DFT results

- anatase TiO2, migration of the Ca interstitial, path: the lowest for long-range travel, charge +2: PBEsol (remark: not checked against measurements) migration barrier 0.77 eV
- 3C-SiC in F-43m, S migration by the interstitial mechanism, path: the lowest for long-range travel, charge 0: PBEsol (remark: depends on the cell's size; not checked against measurements) migration barrier 1.19 eV, migration volume (positive if pressure raises the barrier) 0.8 Å³, slope of the migration barrier with tensile biaxial strain in the (001) plane (minimum over orientations) -65 meV/%, slope of the migration barrier with tensile biaxial strain in the (001) plane (maximum over orientations) 90 meV/%, slope of the migration barrier with tensile strain under uniaxial stress along [110] (minimum over orientations) -63 meV/%, slope of the migration barrier with tensile strain under uniaxial stress along [110] (maximum over orientations) 158 meV/%
- NbC in Fm-3m, Au diffusion via vacancies, C-site substitutional–vacancy pair, vacancy also on the C site: PBEsol on r2SCAN geometries (remark: not checked against measurements; the ideal crystal is unstable in this method; activation energies built on it missed their lab check) migration barrier (in all three dimensions) 3.30 eV, top of the highest hop in which the guest moves (above the lowest guest-vacancy pair) 3.14 eV
- C-type Y2O3, migration of the In interstitial, path: the lowest for long-range travel, charge +3: r2SCAN (remark: not checked against measurements) migration barrier 1.47 eV, migration volume (positive if pressure raises the barrier) 6.1 Å³, slope of the migration barrier with tensile biaxial strain in the (001) plane (minimum over orientations) -242 meV/%, slope of the migration barrier with tensile biaxial strain in the (001) plane (maximum over orientations) 61 meV/%, slope of the migration barrier with tensile strain under uniaxial stress along [110] (minimum over orientations) -189 meV/%, slope of the migration barrier with tensile strain under uniaxial stress along [110] (maximum over orientations) 73 meV/%
- IrO2 in P42/mnm, migration of the Au interstitial: r2SCAN (remark: not checked against measurements; a structure wasn't relaxed in its final electronic state) migration barrier (along [001]) 0.07 eV, migration barrier (in all three dimensions) 2.04 eV, solution energy at the highest saddle (against bulk Au) 7.27 eV
- zinc-blende GaP, migration of the He interstitial, path: the lowest for long-range travel, charge 0: PBEsol (remark: not checked against measurements) migration barrier 0.70 eV, migration volume (positive if pressure raises the barrier) 2.4 Å³, slope of the migration barrier with tensile biaxial strain in the (001) plane -14 meV/%, slope of the migration barrier with tensile strain under uniaxial stress along [110] (minimum over orientations) -25 meV/%, slope of the migration barrier with tensile strain under uniaxial stress along [110] (maximum over orientations) 11 meV/%
- V2AlC in P63/mmc, In diffusion via vacancies, Al-site substitutional–vacancy pair, vacancy also on the Al site: optB86b-vdW on r2SCAN geometries (remark: not checked against measurements; activation energies built on it missed their lab check) migration barrier (within the (001) plane) 0.74 eV, top of the highest hop in which the guest moves (above the lowest guest-vacancy pair) 0.60 eV
- Ru2Al3 in I4/mmm, La diffusion via vacancies, Al-site substitutional–vacancy pair, vacancy also on the Al site: PBEsol on r2SCAN geometries (remark: not checked against measurements; activation energies built on it missed their lab check) migration barrier (within the (001) plane) 2.42 eV, upper bound on the migration barrier (in all three dimensions) 4.48 eV, top of the highest hop in which the guest moves (above the lowest guest-vacancy pair) 2.42 eV
- TiSi in Pnma, Os diffusion via vacancies, Ti-site substitution plus Ti vacancy, b < c < a cell convention: RPBE on r2SCAN geometries (remark: not checked against measurements; activation energies built on it missed their lab check) migration barrier (along [010]) 3.09 eV, upper bound on the migration barrier (in all three dimensions) 3.52 eV, top of the highest hop in which the guest moves (above the lowest guest-vacancy pair) 2.60 eV
- HfC in Fm-3m, Sc diffusion via vacancies, Hf-site substitutional–vacancy pair, vacancy also on the Hf site: RPBE on r2SCAN geometries (remark: not checked against measurements; a lower path may be missing; activation energies built on it missed their lab check) migration barrier (in all three dimensions) 5.31 eV, top of the highest hop in which the guest moves (above the lowest guest-vacancy pair) 5.22 eV
- diffusion of the interstitial H along the coincidence interface of Si-terminated NiSi2(111) with Ti-terminated TiN(111), 7:12 coincidence cell, rotation angle 10.9°, TiN strained by -2.8% and -2.8%: PBEsol (remark: the same calculation in r2SCAN missed its lab check; an idealized interface) migration barrier (along [-101]) 1.03 eV, migration barrier (along [1-21]) 1.03 eV, migration barrier in the easiest direction minus the bulk's 0.62 eV, migration barrier in the easiest direction minus the bulk's, plus the segregation energy -1.12 eV
- cubic BAs in F-43m, migration of the Au interstitial, path: the lowest for long-range travel, charge +1: PBEsol (remark: not checked against measurements) migration barrier 0.81 eV, migration volume (positive if pressure raises the barrier) 4.3 Å³, slope of the migration barrier with tensile biaxial strain in the (001) plane (minimum over orientations) -88 meV/%, slope of the migration barrier with tensile biaxial strain in the (001) plane (maximum over orientations) 8 meV/%, slope of the migration barrier with tensile strain under uniaxial stress along [110] (minimum over orientations) -98 meV/%, slope of the migration barrier with tensile strain under uniaxial stress along [110] (maximum over orientations) 106 meV/%
- TiB2 in P6/mmm, migration of the Au interstitial: RPBE on r2SCAN geometries (remark: not checked against measurements) migration barrier (within the (001) plane) 2.72 eV, upper bound on the migration barrier (in all three dimensions) 3.24 eV, energy of the true interstitial above the lowest form, where it takes a host atom's site 2.30 eV, migration barrier as a true interstitial, never resting on a host atom's site 0.42 eV
- diffusion of the pair of substitutional Cl and a vacancy on Si sites in bulk CoSi2: RPBE (remark: the same calculation in r2SCAN missed its lab check) migration barrier 1.61 eV
- diffusion of the interstitial N along the coincidence interface of tetragonal MoSi2(110) with N-terminated wurtzite AlN(000-1), 4:9 coincidence cell, rotation angle 0.1°, AlN strained by -2.8% and -3.1%: r2SCAN (remark: this method missed its lab check; an idealized interface) migration barrier (along [-111]) 1.35 eV, migration barrier (in the plane, perpendicular to [-111]) 1.35 eV, migration barrier in the easiest direction minus the bulk's 0.39 eV, migration barrier in the easiest direction minus the bulk's, plus the segregation energy -3.49 eV
- diffusion of the O self-interstitial along the (110) twin boundary in monoclinic HfO2, charge -2: PBEsol (remark: the same calculation in r2SCAN missed its lab check; no finite-size charge correction) migration barrier (along [001]) 0.43 eV, migration barrier (in the plane, perpendicular to [001]) 0.90 eV, migration barrier in the easiest direction minus the bulk's 0.21 eV